{"formula": "monoclinic Na2 Ni1 O4 Zn1", "sg": "#10", "case": "-2.4% [100] uniaxial strain", "xc": "r2SCAN", "remark": "without LO-TO splitting", "top zone-centre optical mode [cm^-1]": 560}
{"formula": "GaAl2P3", "sg": "C2221", "xc": "r2SCAN", "remark": "without LO-TO splitting", "top zone-centre optical mode [cm^-1]": 456}
{"formula": "tetragonal O4 Sb1 Sc1", "sg": "#88", "xc": "r2SCAN", "remark": "without LO-TO splitting", "top zone-centre optical mode [cm^-1]": 753}
{"formula": "monoclinic Ba1 S2 Sn1", "sg": "#6", "xc": "PBEsol", "remark": "without LO-TO splitting", "top zone-centre optical mode [cm^-1]": 289}
{"formula": "tetragonal Cu1 Pt2 W1", "sg": "#123", "case": "under biaxial strain of +1.5% in the (100) plane, other dimensions fixed", "xc": "EAM (force field)", "remark": "without LO-TO splitting", "top zone-centre optical mode [cm^-1]": 188}
{"formula": "K2CdSiS4", "sg": "I-42m", "xc": "PBEsol", "remark": "without LO-TO splitting", "top zone-centre optical mode [cm^-1]": 489}
{"formula": "SrMgMnPt2", "sg": "I-4m2", "xc": "PET-OMat-S (machine-learned potential)", "remark": "not the ground state; without LO-TO splitting", "top zone-centre optical mode [cm^-1]": 270}
{"formula": "tetragonal Ge2 Hf1 O8 Zr1", "sg": "#82", "xc": "PET-MAD-S 1.6 (machine-learned potential)", "remark": "without LO-TO splitting", "top zone-centre optical mode [cm^-1]": 791}
{"formula": "orthorhombic Cs2 Cu2 S1 Se1", "sg": "#38", "xc": "r2SCAN+D3(BJ)-ATM", "remark": "without LO-TO splitting", "top zone-centre optical mode [cm^-1]": 405}
{"formula": "orthorhombic Al3 Pt1 Rh1 Ru1", "sg": "#38", "case": "under biaxial strain of +3% in the (001) plane, other dimensions fixed", "xc": "PBEsol", "remark": "without LO-TO splitting", "top zone-centre optical mode [cm^-1]": 326}
{"formula": "rhombohedral Bi3 In1 Se6", "sg": "#160", "xc": "r2SCAN+D3(BJ)", "remark": "without LO-TO splitting", "top zone-centre optical mode [cm^-1]": 192}
{"formula": "tetragonal ordered Ta0.5Nb1.5Se", "sg": "#99", "case": "under biaxial strain of -3% in the (001) plane", "xc": "r2SCAN+D3(BJ)", "remark": "without LO-TO splitting", "top zone-centre optical mode [cm^-1]": 256}